Calculated properties

When Ti₂Ta₂O₉ [I4₁/amd, no. 141] is calculated with DFT (r2SCAN), the heat of formation is -3.19 eV/atom.
When LiBeTaO4 [Pnma] is calculated with hybrid DFT (HSE06), the heat of formation is -2.77 eV/atom.
We ran r²SCAN+rVV10 on SrHf₃S₆ [C2/m, no. 12] and found that its heat of formation is -1.95 eV/atom.
When Cu₄Te₃ [R3̄m, no. 166] is calculated with rev-vdW-DF2, the heat of formation is 0.01 eV/atom.
When Lu₂HfO₅ [Cmcm, no. 63] is calculated with PBE0, the heat of formation is -3.67 eV/atom.
When SrCa₂LaIr [C2/m, no. 12] is calculated with DFT (r2SCAN), the heat of formation is -0.32 eV/atom.
We ran DFT (PBEsol) on BaGaSi₅ [Pnma, no. 62] and found that its heat of formation is -0.24 eV/atom.
When Sc₄Si₇ [P6̄m2, no. 187] is calculated with DFT (PBEsol), the heat of formation is -0.67 eV/atom.
When KMgBr₃ [R3̄, no. 148] is calculated with DFT (r2SCAN), the heat of formation is -1.80 eV/atom.
We ran r²SCAN+rVV10 on AgCuMgGeTe₄ [I4̄, no. 82] and found that its heat of formation is -0.30 eV/atom.
When RuO₂F₂ [Cmce, no. 64] is calculated with HSE06+D3, the heat of formation is -0.92 eV/atom.
We ran HSE06+D3 on Ca₂MgH₆ [P3̄m1, no. 164] and found that its heat of formation is -0.48 eV/atom.